At the EAM (force field) level, Ni3PtCu3 in R3m shows a Voigt–Reuss–Hill shear modulus of 59.69 GPa, a modulus of elasticity (Hill average) of 157.6 GPa, an elastic constant C11 of 244.9 GPa, an elastic constant C12 of 107.7 GPa, an elastic constant C13 of 85.56 GPa and an elastic constant C33 of 264.2 GPa.
At the PET-MAD-S 1.6 (machine-learned potential) level, SrAl2S4 (strontium thioaluminate) in I422 shows a Voigt–Reuss–Hill shear modulus of 25.78 GPa, a modulus of elasticity (Hill average) of 63.81 GPa, an elastic constant C11 of 62.05 GPa, an elastic constant C12 of 24.75 GPa, an elastic constant C13 of 18.88 GPa and an elastic constant C33 of 129.6 GPa.
At the SevenNet-0 (machine-learned potential) level, IrCo2PdGa4 in C2/m (C2/m order) (remark: doubtful: this method may have relaxed the cell to another structure than the given one) shows a Voigt–Reuss–Hill shear modulus of 13.71 GPa and a modulus of elasticity (Hill average) of 39.91 GPa.
According to SevenNet-0 (machine-learned potential), KLi2IrH6 in P-3m1 has a Voigt–Reuss–Hill shear modulus of 8.56 GPa, a modulus of elasticity (Hill average) of 22.39 GPa, an elastic constant C11 of 43.60 GPa, an elastic constant C12 of 14.67 GPa, an elastic constant C13 of 1.56 GPa and an elastic constant C33 of 51.94 GPa.
At the PET-OMat-S (machine-learned potential) level, Ca2FeN2 in C2/m (remark: not the ground state) shows a Voigt–Reuss–Hill shear modulus of 37.40 GPa, a modulus of elasticity (Hill average) of 95.47 GPa, an isotropic Poisson ratio (VRH) of 0.277, an isotropic aggregate VP of 5.852 km s⁻¹, a transverse elastic wave velocity in the polycrystal of 3.252 km s⁻¹ and a Debye temperature from elastic wave velocities of 433.4 K.
At the MACE-MPA-0 (machine-learned potential) level, Cd2GeTe4 in I-42m shows a Voigt–Reuss–Hill shear modulus of 10.24 GPa, a modulus of elasticity (Hill average) of 26.04 GPa, an elastic constant C11 of 29.60 GPa, an elastic constant C12 of 11.20 GPa, an elastic constant C13 of 15.83 GPa and an elastic constant C33 of 26.30 GPa.
At the MACE-MPA-0 (machine-learned potential) level, Co2In in C2/m shows a Voigt–Reuss–Hill shear modulus of 36.54 GPa, a modulus of elasticity (Hill average) of 99.42 GPa, an isotropic Poisson ratio (VRH) of 0.360, an isotropic aggregate VP of 4.302 km s⁻¹, a transverse elastic wave velocity in the polycrystal of 2.011 km s⁻¹ and a Debye temperature from elastic wave velocities of 278.0 K.
According to MACE-MPA-0 (machine-learned potential), V3CrC4 in P4/mmm has a Voigt–Reuss–Hill shear modulus of 188.2 GPa, a modulus of elasticity (Hill average) of 475.1 GPa, an elastic constant C11 of 558.1 GPa, an elastic constant C12 of 257.4 GPa, an elastic constant C13 of 168.5 GPa and an elastic constant C33 of 692.6 GPa.
At the PET-OMAD-S (machine-learned potential) level, Li2HfF6 (lithium hexafluorohafnate) in P-31m shows a Voigt–Reuss–Hill shear modulus of 37.47 GPa, a modulus of elasticity (Hill average) of 92.94 GPa, an elastic constant C11 of 99.59 GPa, an elastic constant C12 of 29.70 GPa, an elastic constant C13 of 41.51 GPa and an elastic constant C33 of 116.5 GPa.
At the MACE-MPA-0 (machine-learned potential) level, Zr4NbN4 in I4/m shows a Voigt–Reuss–Hill shear modulus of 102.1 GPa, a modulus of elasticity (Hill average) of 264.3 GPa, an elastic constant C11 of 346.7 GPa, an elastic constant C12 of 165.9 GPa, an elastic constant C13 of 119.6 GPa and an elastic constant C33 of 423.3 GPa.
According to PET-OMat-S (machine-learned potential), NpN (neptunium mononitride) in P6_3/mmc has a Voigt–Reuss–Hill shear modulus of 35.81 GPa, a modulus of elasticity (Hill average) of 99.34 GPa, a ΔE relative to the B1 phase of 327.5 meV/atom, an isotropic Poisson ratio (VRH) of 0.387, an isotropic aggregate VP of 3.726 km s⁻¹ and a transverse elastic wave velocity in the polycrystal of 1.599 km s⁻¹.
At the PET-OMat-S (machine-learned potential) level, TaNb2CN2 in P3m1 shows a Voigt–Reuss–Hill shear modulus of 190.1 GPa, a modulus of elasticity (Hill average) of 472.0 GPa, an elastic constant C11 of 542.0 GPa, an elastic constant C12 of 168.4 GPa, an elastic constant C13 of 155.6 GPa and an elastic constant C33 of 715.9 GPa.
According to r2SCAN+D3(BJ), C6H11NO5 in P1 has a Voigt–Reuss–Hill shear modulus of 10.67 GPa, a modulus of elasticity (Hill average) of 27.75 GPa and an isotropic Poisson ratio (VRH) of 0.300.
According to PET-OMat-S (machine-learned potential), Cu7In in Fm-3m has a Voigt–Reuss–Hill shear modulus of 40.24 GPa, a modulus of elasticity (Hill average) of 108.7 GPa, an elastic constant C11 of 149.5 GPa, an elastic constant C12 of 107.7 GPa, an elastic constant C44 of 62.24 GPa and an isotropic Poisson ratio (VRH) of 0.351.
At the SevenNet-0 (machine-learned potential) level, MgAg5 in C2/m shows a Voigt–Reuss–Hill shear modulus of 17.83 GPa, a modulus of elasticity (Hill average) of 49.85 GPa, an isotropic Poisson ratio (VRH) of 0.398, an isotropic aggregate VP of 3.498 km s⁻¹, a transverse elastic wave velocity in the polycrystal of 1.438 km s⁻¹ and a Debye temperature from elastic wave velocities of 184.6 K.
According to EAM (force field), Fe3Pt2Ni3 in P-4m2 has a Voigt–Reuss–Hill shear modulus of 46.49 GPa, a modulus of elasticity (Hill average) of 128.6 GPa, an elastic constant C11 of 219.0 GPa, an elastic constant C12 of 159.7 GPa, an elastic constant C13 of 176.1 GPa and an elastic constant C33 of 191.1 GPa.